formula & space group & theory & cell volume per atom [Å^3/atom] \\
\hline
Nb5Pd2 & I4/mmm & r²SCAN & 17.1 \\